Simulation summary

Q: What does PET-OMat-S (machine-learned potential) give for NiAuSb4 (space group P4/mmm)?
A: The lowest optical phonon at the zone centre (negative if imaginary) is 45.72 cm⁻¹.

Q: What does PBEsol+DMFT give for TiInCl₆ (space group R-3, no. 148)?
A: The largest lasting moment of a d shell in the paramagnet is 0.878 μB and the largest instantaneous moment of a d shell is 1.442 μB.

Task: estimate the PET-OMAD-S (machine-learned potential) result for YZnPb₂ (space group P4/nmm, no. 129).
Answer: shear modulus (Hill average) 25.56 GPa, Young's modulus (Hill average) 66.31 GPa, elastic constant C11 84.08 GPa, elastic constant C12 38.02 GPa, elastic constant C13 42.36 GPa and elastic constant C33 76.01 GPa

Task: estimate the r2SCAN result for Ta₄SnC₂As (space group P-6m2, no. 187).
Answer: density 13.06 g/cm³, mean distance to the nearest neighbour 2.354 Å, lattice constant a 3.300 Å, lattice constant c 12.69 Å and mean distance from the Sn site to its 12 nearest neighbours 3.134 Å